Calculations on hexagonal RhMoP (space group P-62m, hexagonal) with r2SCAN yield a V$_{zz}$(Mo) of -11.8 ×10²¹ V/m², an EFG asymmetry parameter η at the Mo site of 0.71, an unsigned quadrupole coupling constant (QCC) of Mo of 6.29 MHz, a highest NQR transition frequency for Mo of 1.74 MHz, a V$_{zz}$(Rh) of -3.41 ×10²¹ V/m² and an EFG asymmetry parameter η at the Rh site of 0.12.
With r²SCAN+rVV10, we obtain for orthorhombic SrBaOSe (space group Pca2$_1$, orthorhombic) a V$_{zz}$(Se) of 2.88 ×10²¹ V/m² and an EFG asymmetry parameter η at the Se site of 0.63.
Calculations on MnFeSn4 (space group I4/mcm) with r2SCAN yield a V$_{zz}$(Sn) of -10.5 ×10²¹ V/m² and an EFG asymmetry parameter η at the Sn site of 0.39.
With r²SCAN+rVV10, we obtain for orthorhombic PuULiS$_4$ (space group Imma, orthorhombic) a V$_{zz}$(Li) of 0.02 ×10²¹ V/m².
With r2SCAN, we obtain for rhombohedral Al$_3$IrMg$_2$ (space group R-3m, rhombohedral) a V$_{zz}$(Mg) of -0.60 ×10²¹ V/m², an EFG asymmetry parameter η at the Mg site of 0.00, an unsigned quadrupole coupling constant (QCC) of Mg of 2.88 MHz, a highest NQR transition frequency for Mg of 0.864 MHz, a V$_{zz}$(Al) of -2.92 ×10²¹ V/m² and an EFG asymmetry parameter η at the Al site of 0.74.
With r2SCAN, we obtain for Fe2NiAl (space group P4/mmm) a V$_{zz}$(Al) of -0.57 ×10²¹ V/m², an EFG asymmetry parameter η at the Al site of 0.00, an unsigned quadrupole coupling constant (QCC) of Al of 2.00 MHz and a highest NQR transition frequency for Al of 0.601 MHz.
With r2SCAN, we obtain for tetragonal Ag$_3$CoLa$_4$ (space group P4/mmm, tetragonal) a V$_{zz}$(Co) of -0.25 ×10²¹ V/m², an EFG asymmetry parameter η at the Co site of 0.00, an unsigned quadrupole coupling constant (QCC) of Co of 2.55 MHz and a highest NQR transition frequency for Co of 0.546 MHz.
With r2SCAN, we obtain for tetragonal Sn$_{13}$Pd$_4$Ca$_7$ (space group P4/m, tetragonal) a V$_{zz}$(Pd) of -3.53 ×10²¹ V/m², an EFG asymmetry parameter η at the Pd site of 0.18, an unsigned quadrupole coupling constant (QCC) of Pd of 56.3 MHz and a highest NQR transition frequency for Pd of 16.8 MHz.